La3Pd4Ag4 in Immm was studied in SevenNet-0 (machine-learned potential) (remark: without LO-TO splitting), where its ω_max(Γ) equals 177 cm⁻¹.
MgNa2SnS4 in P-42m was studied in HSE, where its enthalpy of formation equals -1.0 eV/atom.
Sc4Ag2NiAl in R-3m was studied in GGA-PBEsol, where its lowest q = 0 optical phonon frequency ν_opt (minus sign if imaginary) equals 47.85 cm⁻¹.
Mg7Tl in P-6m2 was studied in vdW-DF2, where its enthalpy of formation equals 0.0 eV/atom.
Within r²SCAN, stannite Cu2CdSnTe4 (+2% axial strain in the [110] direction) is found to have an average transverse strain of -0.597 %.
ordered Ga2SiTe0.5Se0.5 in I-4 (under 4 GPa) was studied in HSE, where its unit-cell edge length a equals 5.691 Å, its c-axis lattice parameter equals 11.45 Å, its theoretical density equals 4.852 g/cm³, its mean NN distance equals 2.412 Å, its shortest Si nearest-neighbour distance equals 2.349 Å and its d_max from Si to its first coordination shell equals 2.368 Å.
ZrTaSe4 in P-3m1 was studied in rev-vdW-DF2, where its enthalpy of formation equals -1.0 eV/atom.
Within HSE, Mg5HgS4Te2 in P3m1 is found to have a theoretical density of 3.679 g/cm³, a mean NN distance of 2.533 Å, a unit-cell edge length a of 4.226 Å, a c-axis lattice parameter of 20.59 Å and a mean distance between the mercury site and the 4 closest atoms of 2.578 Å.